| Compound | Space group | Case | Theory | Remark | Result |
|---|---|---|---|---|---|
| H2Si2O3 (hydridosilsesquioxane) | P321, #150 | (0001) slab | r2SCAN | - | surface energy 0.02 J/m² |
| Co2Sb2Se5 | P2/m, #10 | - | r2SCAN+rVV10 | the magnetic order is undecided | largest atomic moment 1.13 μB; magnetisation 0.06 T; size of the spin polarisation at Fermi level 63 %; lead of parallel spins over the best other order 0.0 meV per magnetic atom |
| W2Mo9MnC6 (tungsten molybdenum manganese carbide) | Cm, #8 | - | r2SCAN | - | formation energy -0.10 eV per atom |
| BaNi2Cl6 (barium nickel chloride) | Pbcn, #60 | - | r2SCAN+U | - | volume 23.7 Å³ per atom |
| SnSe3 (tin selenide) | P1, #1 | - | r2SCAN+rVV10 | - | volume 26.9 Å³ per atom |
| RaAcGe3 | I-42d | - | HSE06 | - | net magnetic moment 0.00 μB per atom |
| Cu2MgSnS4 (copper magnesium tin sulfide) | I-4, #82 | - | r2SCAN+rVV10 | - | shear modulus 26 GPa; Young's modulus 71 GPa |
| CsTiTe2 (cesium titanium telluride) | P-3m1, #164 | - | r2SCAN | - | computed band gap 0.41 eV |